Simulation summary

formula & space group & case & functional & remark & result \\
\hline
trigonal ScCo$_{2}$ZnGe$_{2}$ & No. 164 & Cd atom occupying a Zn lattice site, site fraction 1/6 & PBEsol & - & substitution energy 1.25 eV \\
rhombohedral Sc$_{4}$PtAu$_{2}$Zn & No. 166 & Ga atom occupying a Pt lattice site, site fraction 1/4 & LDA (VWN) & - & DOS within ~0.4 eV of E$_{F}$ 0.805 states/eV per atom \\
MgMoN2 & P63/mmc & Ge substituting for Mo, 25% Ge & r2SCAN & - & average distance from the dopant site to its 6 nearest neighbors 2.024 Å; relative change in volume per atom -0.464 % \\
trigonal Hf$_{2}$ZrNbS$_{8}$ & No. 156 & - & rVV10 & - & DOS within ~0.4 eV of E$_{F}$ 0.251 states/eV per atom \\
tetragonal Nb$_{4}$CoAs & No. 124 & - & HSE06 & - & DOS within ~0.4 eV of E$_{F}$ 0.487 states/eV per atom \\
rhombohedral Mg$_{3}$Rh$_{3}$Ge & No. 166 & neutral Mg vacancy, 28-site supercell & r2SCAN+D3(BJ)-ATM & - & DOS within ~0.4 eV of E$_{F}$ 0.281 states/eV per atom \\
hexagonal MgFe$_{6}$P$_{4}$ & No. 187 & O atom occupying a P lattice site (6-fold site), site fraction 1/12 & r2SCAN & doubtful & spin polarization ratio near the Fermi energy -37.62 % \\
triclinic CuZn$_{2}$P$_{2}$O$_{8}$ & No. 2 & (001) surface, 18.4 Å thick & vdW-DF-C09 & - & magnetic moment 0.05 Bohr magnetons per atom \\
Ge$_{2}$SeTe & - & Br atom occupying a Se lattice site in a sheet, 11.1% Br-doped, at an in-plane biaxial strain of +0.75% & HSE06 & - & calculated widest DOS gap near the Fermi level E$_{F}$ 0.985 eV; calculated energy gap between occupied and unoccupied states 0.000 eV \\
KZrF5 & Immm & (001) surface, 9.1 Å film & r2SCAN & - & electron affinity (EA) 3.23 eV \\
tetragonal MgTiCu$_{4}$In$_{2}$ & No. 123 & vanadium atom occupying a Ti lattice site, site fraction 1/4 & PET-OMAD-S (machine-learned potential) & - & substitution energy 1.27 eV \\
orthorhombic Ta$_{5}$GaB$_{2}$ & No. 69 & N atom occupying a B lattice site, site fraction 1/8 & optB86b-vdW & - & DOS within ~0.4 eV of E$_{F}$ 0.432 states/eV per atom \\